Simulation summary

1. tetragonal In<sub>3</sub>AgAs<sub>2</sub>Te<sub>2</sub> [P-4m2]: PET-OMAD-S (machine-learned potential) bulk modulus 47 GPa
2. tetragonal GaPt<sub>2</sub>Sc<sub>3</sub> [P4/mmm]: GGA-PBEsol calculated band gap 0.00 eV
3. rhombohedral HfZnO<sub>3</sub> [R-3]: r2SCAN meta-GGA volume 11.5 Å³ per atom
4. double perovskite GaK<sub>2</sub>NaF<sub>6</sub>: PET-MAD-S 1.6 (machine-learned potential) formation energy -3.12 eV per atom
5. triclinic H<sub>3</sub>BOF<sub>4</sub> [P-1], at 3 GPa: r2SCAN+D3(BJ) lowest optical phonon at the zone centre (negative if imaginary) 98.15 cm⁻¹
6. cubic AlZnRh<sub>2</sub> [Fm-3m]: HSEsol volume 12.9 Å³ per atom
7. MoTiSiGe3 [C2], -2.25% biaxial strain in the (010) plane, other dimensions held: optB88-vdW density of states within about 0.2 eV of the Fermi level 0.399 states/eV per atom, energy relative to the unstrained cell 18.62 meV/atom, mean in-plane stress, positive in tension -9.078 GPa
8. tetragonal NiPtY<sub>2</sub> [P4/mmm]: MACE-MPA-0 (machine-learned potential) shear modulus (Hill average) 29.41 GPa, Young's modulus (Hill average) 79.50 GPa, elastic constant C11 136.5 GPa, elastic constant C12 65.33 GPa, elastic constant C13 66.39 GPa, elastic constant C33 135.3 GPa